DFT results

β-ZrF4(100) slab, top Zr atom (originally bonded to 6 F) carrying 1 OH (the surface has 1 F fewer), surface area of 1.54 nm² per cell | r²SCAN+rVV10 | Bader charge of the Zr atom 2.86 e | total Bader charge of the ligands -0.64 e | outward displacement of the Zr atom 0.00 Å | length of the Zr atom's shortest bond to the surface 2.04 Å | number of the Zr atom's remaining bonds to the surface 4